DFT (r2SCAN) run on CaAgAu2 (#63) finished: real part ε1 of the complex permittivity for 633 nm light = -16, ε2 at 633 nm = 11